Simulation summary

MACE-MPA-0 (machine-learned potential) predicts that Ru$_{Os}$ in α-osmium tetraphosphide [P2$_1$/c, no. 14] (1 in every 6 substituted) has a substitution energy of -0.26 eV.
HSE06 predicts that Cu$_{Au}$ (next to 7 Al) in Al$_6$Au$_3$Co [P3m1, no. 156] (1 in every 12 substituted) has a substitution energy of 0.43 eV.
HSE06 gives Pb$_8$Au$_3$AgCa$_4$ [I$\bar{4}$2m, no. 121] (remark: doubtful: it includes the strain energy of another functional's geometry) an E$_f$ of -0.38 eV atom⁻¹.
PBEsol gives a slab cut parallel to the (110) plane of AlCuNiTi (thickness of about 8 Å, with substitution of the outermost Al by Ir) a theoretical band gap of 0.00 eV.